GGA-PBEsol predicts that AuPtRuV (Pmmm) (+1.5% equibiaxial strain in (100)) has a calculated energy gap of 0.0 eV. HSE gives AgCoTe4 (P2/m) (at 1 GPa) a calculated energy gap of 0.0 eV. evGW@r2SCAN predicts that PbLi2GeSe4 (I-42m) (remark: doubtful: the result may have an error that comes from the set-up or the analysis) has a calculated energy gap of 2.1 eV. HSE predicts that ordered GeS0.5Te0.5 (R3m) (at 2 GPa) has a calculated energy gap of 0.8 eV. HSE gives Al2TiNi (P3m1) a calculated energy gap of 0.0 eV. r2SCAN0 predicts that Al3InP2Sb2 (R3m) (+1% equibiaxial strain in (0001)) has a calculated energy gap of 2.0 eV. evGW0@r2SCAN predicts that FeLiF6 (R-3) (shear strain of +1.8% between the [0001] and [11-20] directions) has a calculated energy gap of 6.5 eV. DFT-LDA gives CuPt2Ti (I4/mmm) a calculated energy gap of 0.0 eV. r²SCAN gives Ti3ZrHf2N6 (C2/m) (uniaxially strained by -1.6% along [100]) a calculated energy gap of 0.0 eV. HSE predicts that GaRh7 (Fm-3m) (uniaxially strained by +2.4% along [001]) has a calculated energy gap of 0.0 eV. rev-vdW-DF2 gives Sn6AsP5 (Cm) a calculated energy gap of 0.2 eV. r²SCAN predicts that WZnN2 (P6_3/mmc) (-1.5% equibiaxial strain in (10-10)) has a calculated energy gap of 0.6 eV.